Simulation summary

When a surface Ru atom (bonded to 6 Al and 4 Ru, and to C and Al of the adsorbate; 0.2 Å above the adsorbate-free surface's top heavy atom) beside intact adsorbed AlEt3 on bare RuAl (110) substrate (adsorbate coverage of 1.00 per nm²) is calculated with RPBE ΔSCF on r2SCAN+rVV10 geometries (remark: its lab check passed, but had no case like this), the ΔBE(Ru 3d5/2) vs. the substrate peak is 0.24 eV.
We ran PBE0-D3(BJ) on r2SCAN+rVV10 geometries on the reaction Si-H + NH3 → Si-NH2 + H2 of one molecule with one Si-H bond in amorphous Si<sub>36</sub>N<sub>22</sub>C<sub>28</sub>H<sub>54</sub> (SiCN:H, [H] = 39 at.%) (lowest located in a site search for this bond type) (remark: the same calculation in r2SCAN+rVV10 missed its lab check on reaction energies; the glass is a bond-switching model) and found that its final-state energy relative to the free reactant molecule and pristine glass (by-product in the gas phase, negative if exoergic) is -0.62 eV.
When a Ga atom (bonded to 4 O and 1 H; to 4 O without the defect; 1.99 Å from the defect) at interstitial H (charge -1; as H on metal; nearest metals Ga at 1.7 Å, Ga at 2.0 Å, Ga at 2.2 Å, Ga at 2.7 Å and Ga at 2.9 Å) in amorphous Ga-Zn-O with Ga:Zn = 5:1 is calculated with LAK on r2SCAN geometries (remark: such values missed their lab check; a learned potential made the glass; usually not the lowest form at this charge; the sign means little, as η is near 1), the ⁷¹Ga QCC (C_Q) is -13.7 MHz.
When the C in-diffusion saddle point at the (110)-oriented Rh surface (θ_C = 1.6 atoms/nm², between the lowest surface minimum and the lowest subsurface minimum at depth ≤ 2.15 Å) is calculated with rev-vdW-DF2, the height of the carbon atom over the uppermost atoms of the pristine surface is 0.25 angstrom, the d<sub>min</sub>(C–Rh) is 1.81 angstrom and the partial charge on C from Bader analysis is -0.34 e.